Computed values

La3Rh3Zn (space group Cmcm)
functional: r2SCAN
reflectance (450 nm): 51 %
reflectance (550 nm): 51 %
reflectance (633 nm): 54 %
reflectance (650 nm): 54 %

monoclinic O28 S8 Si1 Sr2 (space group P2$_1$/c, #14)
functional: r2SCAN
elastic constant (C44): 18.1 GPa
elastic constant (C55): 14.2 GPa
elastic constant (C66): 13.1 GPa
elastic constant (C15): -4.4 GPa
elastic constant (C25): -3.2 GPa
elastic constant (C35): -2.3 GPa

monoclinic Pt2 Zn3 Zr2 (space group C2/m, #12)
functional: r2SCAN
elastic constant (C44): 84.2 GPa
elastic constant (C55): 65.5 GPa
elastic constant (C66): 57.2 GPa
elastic constant (C15): -2.2 GPa
elastic constant (C25): -3.4 GPa
elastic constant (C35): 16.5 GPa

hexagonal Au2 Co1 Zr6 (space group P$\bar{6}$2m, #189)
functional: r2SCAN
volume: 20.2 Å³/atom